Calculated properties

Calculations on TiNb2N3 (space group P-6m2) with r2SCAN yield a heat of formation of -1.42 eV per atom.
With PBEsol, we obtain for Cs3RbBr4 (space group Pm-3m) a heat of formation of -1.90 eV per atom.
With vdW-DF, we obtain for Ti2CuAg (space group P4/mmm, No. 123) a heat of formation of 0.05 eV per atom.
With PBEsol, we obtain for YAlN2 (space group P3m1, No. 156) a heat of formation of -1.33 eV per atom.
With optB88-vdW, we obtain for HfNb2N3 (space group I4/mmm) (remark: doubtful: it includes the strain energy of another functional's geometry) a heat of formation of -1.48 eV per atom.
With PBE, we obtain for HfWC (space group P3m1, No. 156) a heat of formation of -0.45 eV per atom.
With PET-OMAD-S (machine-learned potential), we obtain for Mg3BiSb (space group C2/m, No. 12) a heat of formation of -0.31 eV per atom.
Calculations on γ-molybdenum monocarbide (space group P-6m2, No. 187) with SevenNet-0 (machine-learned potential) yield a heat of formation of -0.08 eV per atom. When it is measured, the formation enthalpy is -8.4 kJ/mol (simple hexagonal, 298 K).